First-principles data

According to LDA, Si3Ge2Sn (space group I-4m2) has a calculated energy gap between occupied and unoccupied states of 0.130 eV.

According to HSE06, SrHOI (space group P63mc) has a mean atomic volume of 22.9 Å3/atom.

At the PET-MAD-S 1.6 (machine-learned potential) level, Fr2NaLi3P2 (space group Pm) shows a polycrystalline shear wave velocity of 1.581 km/s and a Debye temperature ΘD from the average sound velocity of 174.5 K.

According to PBEsol, Mg4PtCu(100) (space group I422) (12.8 Å thick) has a γ_surf of 1.22 J m⁻².

According to r2SCAN, PtCuGa4(101) (space group P4/mmm) (6.7 Å thick) (remark: doubtful) has an electron work function of 4.37 eV.

At the HSE06 level, a neutral Tl vacancy in Tl2Fe3S4 (space group C2/m) (36-atom cell, from the pure elements) (remark: doubtful: it includes the strain energy of another functional's geometry) shows a ΔEf of -21.85 eV.

At the PET-OMat-S (machine-learned potential) level, Ca2Au3Zn6 (space group P-62m) shows an incompressibility of 55 GPa.

At the HISS level, LaRu(11-20) (space group P63/mmc) (4.9 Å thick) shows an electron work function of 2.14 eV.

According to r2SCAN, indium substituting for mercury (In_{Hg}) in CsRbCdHgSb2 (space group P3m1) (1-in-4 replacement) (remark: doubtful) has a substitution energy of 0.41 eV.

According to PBEsol, silicon substituting for antimony (Si_{Sb}) (site 3 of 3) in Ga6AlAs4Sb3 (space group Cm) (1-in-9 replacement) has a substitution energy of 0.47 eV.

At the BLYP level, the (100) surface of Pt2GeSn (space group Pmmn) (11.9 Å film) shows an electron work function of 4.30 eV.

According to r2SCAN, a neutral Sn vacancy in MgAgSn (space group I4/mmm) (30-atom cell) has a DOS within ~0.4 eV of EF of 0.352 states/eV per atom.

According to LDA, CmPt2 (space group Fd-3m) has a DOS within ~0.4 eV of EF of 0.637 states/eV per atom, a spin polarisation of the electronic states near the Fermi level of -19.84 % and a largest atomic spin magnetic moment of 6.635 μ_B.

At the vdW-DF-cx level, bismuth substituting for titanium (Bi_{Ti}) in K2TiNbO6 (space group P4mm) (1-in-4 replacement) (remark: doubtful: it includes the strain energy of another functional's geometry) shows a substitution energy of 7.17 eV.

According to HSE12s, Co2Ag2Cu(001) (space group C2/m) (5.5 Å thick) (remark: doubtful) has an electron work function of 4.23 eV.

According to HSE06, tin substituting for bismuth (Sn_{Bi}) (next to 2 S and 4 Te) in a sheet of Bi2Sb4S4Te5 (1-in-4 replacement) has a calculated largest energy gap near the Fermi level of 0.601 eV, a calculated energy gap between occupied and unoccupied states of 0.117 eV and a largest atomic spin magnetic moment of 0.144 μ_B.

At the r2SCAN level, tantalum substituting for magnesium (Ta_{Mg}) in ilmenite MgTiO3 (1-in-14 replacement) shows a lattice constant a of 5.070 Å, a length of lattice vector c of 13.93 Å, a ⟨d⟩ from the doped site to its 6 NNs of 2.005 Å and a relative change in volume per atom of 0.971 %.

According to r2SCAN, BiGaO2S (space group P4mm) has a lattice constant a of 3.786 Å and a length of lattice vector c of 5.649 Å.

According to r2SCAN, a neutral vacancy on the antimony sublattice (V_{Sb}) in Hg2Sb2O7 (space group Fd-3m) (44-atom simulation cell) has a mean outward relaxation of the nearest neighbours around the defect of 0.409 Å and a maximum atomic displacement in the host lattice of 0.689 Å.

According to DD-RSH-CAM, yttrium substituting for scandium (Y_{Sc}) in LuScO3 (space group P63/mmc) (1-in-6 replacement) has a calculated largest energy gap near the Fermi level of 6.331 eV and a calculated energy gap between occupied and unoccupied states of 6.331 eV.

At the BEEF-vdW level, VNbO4(001) (space group I41/a) (10.1 Å thick) shows a largest atomic spin magnetic moment of 1.786 μ_B.

At the HSE06 level, SrNiO3(10-10) (space group P63mc) (18.5 Å thick) shows a calculated bandgap of 3.16 eV.

At the HSE06 level, cobalt substituting for ruthenium (Co_{Ru}) in RuRhNi2Al4 (space group P4/mmm) (1-in-4 replacement) shows a DOS within ~0.4 eV of EF of 0.207 states/eV per atom, a spin polarisation of the electronic states near the Fermi level of 33.16 % and a largest atomic spin magnetic moment of 1.572 μ_B.

At the PBEsol level, Ga3Al2P4Sb(11-20) (space group R3m) (5.9 Å thick) shows an ionisation energy of 5.15 eV.

At the HSE06 level, Cs substituting for Ba in Ba2WInO6 (space group Fm-3m) (1 in 8) (remark: doubtful: the cells may be in different spin or electronic states, so their differences needn't come from the stated change) shows a DOS within ~0.4 eV of EF of 0.387 states/eV per atom.

According to r2SCAN, copper substituting for nickel (Cu_{Ni}) in Sc3Ni4Ge2Si2 (space group Immm) (x_Cu = 25%) has a DOS within ~0.4 eV of EF of 0.455 states/eV per atom.

At the r²SCAN+D4 level, Rb2CdCl2Br2 (space group I4/mmm) (remark: doubtful) shows a mh* (harmonic average over directions) of 5.532 mₑ.

At the LDA level, a neutral vacancy on the tellurium sublattice (V_{Te}) (6-fold site) in Ba2Bi2O2Te3 (space group C2/m) (27-site supercell, all Δμ = 0 relative to the elemental phases) (remark: doubtful: it includes the strain energy of another functional's geometry) shows a ΔEf of 2.02 eV.

According to r2SCAN, TiPtAu(110) (space group I4mm) (11.8 Å thick) has a DOS within ~0.2 eV of EF of 0.517 states/eV per atom.

According to SevenNet-l3i5+D3(BJ) (machine-learned potential), HfP2O6F2 (space group P-3m1) has a mean atomic volume of 14.1 Å3/atom.

As measured, KBr (Fm-3m) has a band gap of 7.5 eV. According to HSE06, rock-salt KBr has a calculated direct gap Eg,dir of 5.537 eV and a median optical excitation energy of 10.46 eV.

At the r2SCAN level, the (010) surface of PtNi3Si4 (space group P21/m) (6.8 Å film) shows a DOS within ~0.2 eV of EF of 0.408 states/eV per atom.